Calculated properties

bare anatase TiO2(101), recoil ejection of O from the surface, kick along the outward normal to the O atom, which has 2 O-Ti bonds to the surface and is outermost, 1.16 nm² cell at 0 K / r2SCAN / average O-Ti bond length to the surface before the kick 1.84 Å / q(O) of the kicked atom (Bader partitioning, before recoil) -1.00 e / pre-recoil average Bader net charge of the titanium atoms bonded to it 2.24 e